Computed values

r2SCAN + harmonic transition-state theory gives an O vacancy near the interface of SiO2 on polar Al0.25Ga0.75N surfaces (1.4 Å into the amorphous SiO2 from interface 1, the metal face, (0001), of Al0.25Ga0.75N against SiO2, total charge +1, reaction: H in the O vacancy → the vacancy + H on a nearby anion) (remark: one path at one site in one model; only H's modes are counted; no tunnelling; not checked against measurements) a ratio of forward rate constants for H and D, k_f(H)/k_f(D), at 125 °C of 2.3 and a ratio of forward rate constants for H and D, k_f(H)/k_f(D), at 400 °C of 1.7.
r2SCAN + harmonic transition-state theory gives a threefold-coordinated Ge atom with one dangling bond and three Ge neighbours, near the interface between SiO2 and Ge(001) (1.1 Å into the Ge from interface 2, total charge 0, reaction: Ge-H → bare Ge + H in a nearby bond) (remark: one path at one site in one model; only H's modes are counted; no tunnelling; not checked against measurements) a ratio of forward rate constants for H and D, k_f(H)/k_f(D), at 125 °C of 1.9 and a ratio of forward rate constants for H and D, k_f(H)/k_f(D), at 400 °C of 1.6.
r2SCAN + harmonic transition-state theory predicts that a threefold-coordinated Si atom with one dangling bond and three Si neighbours, near the interface between HfSiO4 and Si(001) (0.5 Å into the Si from interface 2, the lower (001) face of Si against HfSiO4, total charge -1, reaction: Si-H + H in a bond of the channel → bare Si + H2) (remark: one path at one site in one model; the bonds that change differ from those named; only H's modes are counted; no tunnelling; the same calculation in HSE06 missed its lab check) has a ratio of forward rate constants for H and D, k_f(H)/k_f(D), at 125 °C of 3.5, a ratio of forward rate constants for H and D, k_f(H)/k_f(D), at 400 °C of 2.2, a factor by which the reverse reaction is faster with hydrogen than with deuterium at 125 °C of 4.2 and a factor by which the reverse reaction is faster with hydrogen than with deuterium at 400 °C of 2.7.
r2SCAN + harmonic transition-state theory gives a regular Al-O bond near the Al2O3/4H-SiC(0001) interface (1.3 Å into the amorphous Al2O3 from interface 1, the Si face, (0001), of 4H-SiC against Al2O3, total charge 0, reaction: among the atoms of Al-O + HF, a step that breaks O-H and forms O-H) (remark: one path at one site in one model; a more direct path may be much lower; only H's modes are counted; no tunnelling; not checked against measurements) a ratio of forward rate constants for H and D, k_f(H)/k_f(D), at 125 °C of 2.3, a ratio of forward rate constants for H and D, k_f(H)/k_f(D), at 400 °C of 1.8, a factor by which the reverse reaction is faster with hydrogen than with deuterium at 125 °C of 2.2 and a factor by which the reverse reaction is faster with hydrogen than with deuterium at 400 °C of 1.8.
r2SCAN + harmonic transition-state theory gives Si dangling bond with two N and one O back bonds near the Si(001)/Si4O5N2 interface (4.1 Å into the amorphous Si4O5N2 from interface 1, total charge 0, reaction: Si-H + HCl → Si-Cl + H2) (remark: one path at one site in one model; only H's modes are counted; no tunnelling; not checked against measurements) a ratio of forward rate constants for H and D, k_f(H)/k_f(D), at 125 °C of 2.1, a ratio of forward rate constants for H and D, k_f(H)/k_f(D), at 400 °C of 1.8, a factor by which the reverse reaction is faster with hydrogen than with deuterium at 125 °C of 1.6 and a factor by which the reverse reaction is faster with hydrogen than with deuterium at 400 °C of 1.8.